We ran r2SCAN meta-GGA on orthorhombic As4 Ba2 Fe3 Pd1 (Ibam) and found that its bulk modulus is 61 GPa. We ran r2SCAN meta-GGA on a (121) slab of tetragonal Si1 W4 (I4/m) and found that its surface formation energy is 2.87 J/m². We ran r2SCAN meta-GGA on zinc-blende CoN and found that its average volume per atom is 9.6 Å3/atom. When tetragonal PrCoCH (P4_2/mmc) is calculated with r2SCAN meta-GGA (remark: 4f moments left out), the largest site-resolved magnetic moment is 0.96 Bohr magnetons, the μ0M is 0.00 T, the spin polarization ratio at the Fermi energy (absolute value) is 0.00 % and the E(lowest non-FM order) − E(FM) is -31 meV per magnetic atom.